Computed values

According to PET-OMat-S (machine-learned potential), ZrTiPdPtSi2 (I212121) has a formation energy of -0.8 eV per atom. At the PET-OMAD-S (machine-learned potential) level, Au3SbSe4 (I-42m) shows a formation energy of 0.1 eV per atom. According to DFT (PBEsol), Na2HfO3 (C2/c) (remark: doubtful: two programs disagree under PBEsol) has a formation energy of -2.6 eV per atom. At the r²SCAN+rVV10+SOC level, PbHg2ZnTe4 (Pmm2) shows a formation energy of -0.2 eV per atom. At the rSCAN level, MgZnTe2 (Pmn21) shows a formation energy of -0.8 eV per atom. According to MACE-MPA-0 (machine-learned potential), SnGe2SiSe8 (P-4) has a formation energy of -0.3 eV per atom. At the PET-OMAD-S (machine-learned potential) level, Ge4Te3Se (R3m) shows a formation energy of -0.1 eV per atom. According to r2SCAN meta-GGA, Al2In2AsBi3 (Pmm2) has a formation energy of -0.1 eV per atom. At the SOGGA level, Pd2AuSn2 (P3m1) shows a formation energy of -0.4 eV per atom. According to DFT (PBEsol), Sc2O (P63mc) has a formation energy of -2.0 eV per atom. According to r²SCAN+D3(BJ), CdHg3O4 (Pm) has a formation energy of -0.6 eV per atom. According to r²SCAN+rVV10, TiCuPt (P63/mmc) (remark: doubtful: it includes the strain energy of another functional's geometry) has a formation energy of -0.6 eV per atom. At the BEEF-vdW level, H2Mg2O3 (P-3m1) shows a formation energy of -2.0 eV per atom. According to r2SCAN meta-GGA, Zr4TaAl (Amm2) has a formation energy of -0.1 eV per atom. According to rSCAN, KAgZrF6 (P312) (remark: doubtful: it includes the strain energy of another functional's geometry) has a formation energy of -3.2 eV per atom. At the vdW-DF3-opt1 level, SrZn2Ga3 (P6/mmm) shows a formation energy of -0.3 eV per atom. According to r2SCAN meta-GGA, BaTiP2O8 (P-3m1) has a formation energy of -3.0 eV per atom. According to SCAN+rVV10, Ag4OSe (P4mm) has a formation energy of 0.0 eV per atom. According to r2SCAN meta-GGA, Ag2Bi2SeSF4 (Amm2) has a formation energy of -1.4 eV per atom. At the rVV10 level, PdSn (P63/mmc) shows a formation energy of -0.5 eV per atom. At the DFT (PBEsol) level, CoIrAg (I4mm) shows a formation energy of 0.3 eV per atom. At the MACE-MPA-0 (machine-learned potential) level, Cd3ZnO4 (P-43m) shows a formation energy of -1.2 eV per atom. At the rVV10 level, Hf3CuAl3Si2 (P-62m) shows a formation energy of -0.5 eV per atom. According to r²SCAN-L, ZrVWSi6 (Fmm2) (remark: doubtful: it includes the strain energy of another functional's geometry) has a formation energy of -0.2 eV per atom.